| compound | symmetry | system | theory | remark | result |
|---|---|---|---|---|---|
| HfZrO4 | Pc | F on O's site next to Ti on Hf's site, polar orthorhombic phase, Hf and Zr in alternate (001) planes, charge 0, spin 1/2, on the O site with 2 Hf and 1 Zr at a mean 2.11 Å, about C1 symmetry, nucleus: Ti with 6 O at 2.02 to 2.43 Å and 1 F at 2.15 Å, part of the defect and with the most spin | r²SCAN on HSE06 geometries | - | ∫(ρ↑ − ρ↓) dV over the atom's Voronoi cell 0.887 electrons |
| tetragonal rutile O$_{2}$Sn | - | Ca on the Sn site (CaSn), charge +1, spin 3/2, about Cs symmetry, nucleus: Sn with 6 O at 2.00 to 2.11 Å, 2.09 Å from the atom with the most spin | r²SCAN on HSE06 geometries | the ground state is unsure | ∫(ρ↑ − ρ↓) dV over the atom's Voronoi cell -0.015 electrons |
| monoclinic HfO$_{2}$ | P2$_{1}$/c | Zr-Cu pair (Zr$_{\mathrm{Hf}}$–Cu$_{\mathrm{i}}$), charge 0, spin 1/2, about C1 symmetry, nucleus: Hf with 7 O at 2.07 to 2.27 Å and 1 Cu at 2.72 Å, 3.39 Å from the atom with the most spin | r²SCAN on HSE06 geometries | this charge is never the stable one | ∫(ρ↑ − ρ↓) dV over the atom's Voronoi cell 0.075 electrons |
| 4H-SiC | P63mc | Be on Si's site next to interstitial H, 4H polytype, charge 0, spin 1/2, on the quasi-cubic site of Si, about C1 symmetry, nucleus: Si with 4 C at 1.86 to 1.90 Å, 1.86 Å from the atom with the most spin | DD-PBE0 on HSE06 geometries | - | ∫(ρ↑ − ρ↓) dV over the atom's Voronoi cell 0.001 electrons |
| quartz (O$_{2}$Si) | P3$_{2}$21 | Sn-Cu pair (Sn$_{\mathrm{Si}}$–Cu$_{\mathrm{i}}$), charge +2, spin 1/2, about C1 symmetry, nucleus: Sn with 4 O at 1.86 to 2.00 Å, part of the defect, 2.98 Å from the atom with the most spin | r²SCAN on HSE06 geometries | - | ∫(ρ↑ − ρ↓) dV over the atom's Voronoi cell 0.000 electrons |
| zinc-blende InP | F$\bar{4}$3m | Si-H pair (Si$_{\mathrm{In}}$–H$_{\mathrm{i}}$), charge +1, spin 1/2, about C3v symmetry, nucleus: Si with 1 H at 1.75 Å and 3 P at 2.27 Å, part of the defect, 3.33 Å from the atom with the most spin | r²SCAN on HSE06 geometries | this charge is never the stable one | ∫(ρ↑ − ρ↓) dV over the atom's Voronoi cell 0.248 electrons |
| alpha-Al2O3 | R-3c | Y on Al's site next to Zn on Al's site, charge +1, spin 1, about C1 symmetry, nucleus: O with 2 Al at 1.89 to 1.91 Å, 1 Zn at 2.05 Å and 1 Y at 2.12 Å, 2.61 Å from the atom with the most spin | r²SCAN on HSE06 geometries | - | ∫(ρ↑ − ρ↓) dV over the atom's Voronoi cell 0.252 electrons |
| hexagonal La$_{2}$O$_{3}$ | - | Al-H pair (Al$_{\mathrm{La}}$–H$_{\mathrm{i}}$), charge 0, spin 1/2, about C1 symmetry, nucleus: La with 7 O at 2.33 to 2.76 Å, 6.75 Å from the atom with the most spin | r²SCAN on HSE06 geometries | this charge is never the stable one; the cell is far too small for this state | ∫(ρ↑ − ρ↓) dV over the atom's Voronoi cell 0.006 electrons |
| monoclinic O$_{2}$Zr | P2$_{1}$/c | C-Nb pair (CO–NbZr), charge -2, spin 1/2, on the O site with 4 Zr at a mean 2.21 Å, about C1 symmetry, nucleus: Zr with 7 O at 2.06 to 2.27 Å, 3.46 Å from the atom with the most spin | DD-PBE0 on HSE06 geometries | - | ∫(ρ↑ − ρ↓) dV over the atom's Voronoi cell 0.006 electrons |
| wurtzite AlN | P6$_{3}$mc | Sc-Y pair (ScAl–YAl), charge -1, spin 1/2, about C1 symmetry, nucleus: Y with 5 N at 2.15 to 3.00 Å, part of the defect, 3.05 Å from the atom with the most spin | HSE06 | - | ∫(ρ↑ − ρ↓) dV over the atom's Voronoi cell 0.215 electrons; integrated s spin density inside the atomic PAW sphere 0.009 electrons; p-orbital spin population in the atom's PAW sphere 0.073 electrons; N$_{d}$↑ − N$_{d}$↓ in the atom's PAW sphere 0.131 electrons; N$_{f}$↑ − N$_{f}$↓ in the atom's PAW sphere 0.010 electrons |
| zinc-blende GaP | F$\bar{4}$3m | N-H pair (N$_{\mathrm{P}}$–H$_{\mathrm{i}}$), charge 0, spin 1/2, about C3v symmetry, nucleus: P with 4 Ga at 2.33 to 2.36 Å, 2.33 Å from the atom with the most spin, mean of 3 alike | HSE06 | - | ∫(ρ↑ − ρ↓) dV over the atom's Voronoi cell 0.049 electrons; integrated s spin density inside the atomic PAW sphere 0.003 electrons; p-orbital spin population in the atom's PAW sphere 0.015 electrons; N$_{d}$↑ − N$_{d}$↓ in the atom's PAW sphere 0.005 electrons |
| cubic diamond (C) | - | substitutional Fe impurity (FeC), charge -1, spin 1/2, about C3v symmetry, nucleus: Fe with 4 C at 1.75 Å, part of the defect and with the most spin | DD-PBE0 on HSE06 geometries | - | ∫(ρ↑ − ρ↓) dV over the atom's Voronoi cell 0.645 electrons |
| zinc-blende Si$_{0.5}$Ge$_{0.5}$ | F$\bar{4}$3m | Hg on the Si site (HgSi), an ordered alloy, charge 0, spin 1, about C3v symmetry, nucleus: Si with 4 Ge at 2.36 to 2.41 Å, 2.36 Å from the atom with the most spin, mean of 3 alike | DD-PBE0 on HSE06 geometries | the ground state is unsure | ∫(ρ↑ − ρ↓) dV over the atom's Voronoi cell 0.012 electrons |
| c-Si | - | interstitial Rh atom (Rh$_{\mathrm{i}}$), charge +1, spin 1, about Td symmetry, nucleus: Si with 4 Si at 2.33 to 2.40 Å and 1 Rh at 2.48 Å, 2.48 Å from the atom with the most spin, mean of 4 alike | DD-PBE0 on HSE06 geometries | - | ∫(ρ↑ − ρ↓) dV over the atom's Voronoi cell 0.103 electrons |
| zinc-blende AsGa | - | B-vacancy pair (BGa–VGa), charge 0, spin 3/2, about Cs symmetry, nucleus: As with 4 Ga at 2.45 to 2.47 Å, 7.27 Å from the atom with the most spin, mean of 2 alike | PBEsol on HSE06 geometries | the ground state is unsure; not a gapped ground state in this method | ∫(ρ↑ − ρ↓) dV over the atom's Voronoi cell 0.043 electrons |
| hafnon (HfO$_{4}$Si) | - | La on the Hf site (LaHf), charge 0, spin 1/2, about C1 symmetry, nucleus: Hf with 8 O at 2.03 to 2.30 Å, 2.09 Å from the atom with the most spin | PBEsol on HSE06 geometries | the defect's images may have set the spin's place | ∫(ρ↑ − ρ↓) dV over the atom's Voronoi cell -0.008 electrons |